Computed values

compound & space group & theory & calculated density [g cm⁻³] & E_hull (compound itself excluded from the hull) [meV per atom] \\
\hline
BiInTe & Pnma & rev-vdW-DF2 & 7.19 & 23 \\